DFT results

Fe2Rh8Zn2SnPb3 (I4/mmm, tetragonal) | DFT-HSE06 (remark: doubtful: it includes the strain energy of another functional's geometry) | E_form: -0.40 eV per atom
Ba3Mg3CuAu2 (P-62m, hexagonal) | AM05 (remark: doubtful: it includes the strain energy of another functional's geometry) | E_form: -0.31 eV per atom
Zn3HgSSe3 (Pm, monoclinic) | MACE-MPA-0 (machine-learned potential) | E_form: -0.58 eV per atom
ordered Mg0.25Zn0.75Te (P3m1, trigonal) | DFT-PBEsol | E_form: -0.49 eV per atom
Ti4TlIn3Sn4 (Cm, monoclinic) | DFT-r2SCAN | E_form: -0.13 eV per atom
Rb2Te5 (C2/m, monoclinic) | r2SCAN+SOC (remark: doubtful: it includes the strain energy of another functional's geometry) | E_form: -0.65 eV per atom
Ca2Ni3CuSi2 (P3m1, trigonal) | DFT-HSE06 (remark: doubtful: it includes the strain energy of another functional's geometry) | E_form: -0.48 eV per atom
ordered InSe0.75S0.25 (Pm, monoclinic), 2D sheet, 1L | r2SCAN+D3(BJ) | E_form: -0.63 eV per atom
Sc5Fe (C2/m) | DFT-HSE06 (remark: doubtful: it includes the strain energy of another functional's geometry) | E_form: 0.10 eV per atom
TiMo3W2PtAl (Pm) | DFT-r2SCAN | E_form: -0.20 eV per atom
La3SO3 (R-3, rhombohedral) | DFT-HSE06 | E_form: -3.25 eV per atom
Rh3Ga (I4/mmm) | rMS-RPBEl (remark: doubtful: it includes the strain energy of another functional's geometry) | E_form: -0.36 eV per atom
Au4Ag2Cd3 (C2/m, monoclinic) | PET-OMat-S (machine-learned potential) | E_form: -0.11 eV per atom
Ti2InS (R3m, rhombohedral) | BEEF-vdW (remark: doubtful: it includes the strain energy of another functional's geometry) | E_form: -0.73 eV per atom
Mo2Ga2C (P63/mmc) | DFT (LDA) (remark: doubtful: it includes the strain energy of another functional's geometry) | E_form: -0.21 eV per atom
RbCaVI2Cl4 (C2, monoclinic) | PET-OMat-S (machine-learned potential) | E_form: -1.73 eV per atom
Sr3CaPt2Cu2Al8 (Cm, monoclinic) | DFT-HSE06 | E_form: -0.59 eV per atom
WPt12Cu3 (P4/mmm, tetragonal) | DFT-HSE06 | E_form: -0.22 eV per atom
In2Ga2PSb3 (P3m1, trigonal) | r2SCAN+D3(BJ)-ATM | E_form: -0.21 eV per atom
TiCo5 (Cmmm, orthorhombic) | DFT-PBEsol | E_form: -0.17 eV per atom
Mg5HfAu6 (C2/m, monoclinic) | SG4 (remark: doubtful: it includes the strain energy of another functional's geometry) | E_form: -0.55 eV per atom
Ga4AlP3Sb2 (Cm, monoclinic) | r2SCAN+SOC (remark: doubtful: it includes the strain energy of another functional's geometry) | E_form: -0.39 eV per atom
Ru7Co3 (P-6m2) | r2SCAN-L (remark: doubtful: it includes the strain energy of another functional's geometry) | E_form: 0.12 eV per atom
Ag4Cu (C2/m) | PET-OMat-S (machine-learned potential) | E_form: 0.04 eV per atom
CaRhBi2 (P4/nmm, tetragonal) | r2SCAN+SOC (remark: doubtful: it includes the strain energy of another functional's geometry) | E_form: -0.51 eV per atom
Ga6NP4As (R3, rhombohedral) | DFT-HSE06 | E_form: -0.41 eV per atom
NbAlC (P4/nmm, tetragonal) | DFT-r2SCAN | E_form: -0.31 eV per atom
La4Zr3TiSi4 (I-42m) | DFT-PBEsol | E_form: -0.61 eV per atom
Cu2AgInTiSe4 (P-42m) | DFT-HSE06 | E_form: -0.62 eV per atom
HfTa4C3N (Cm, monoclinic) | vdW-DF-cx (remark: doubtful: it includes the strain energy of another functional's geometry) | E_form: -0.93 eV per atom
Ti2MoP2 (P4/mbm, tetragonal) | r2SCAN-L | E_form: -0.93 eV per atom
Ti3Pt2NiSi3 (Imm2, orthorhombic) | DFT-PBEsol | E_form: -0.91 eV per atom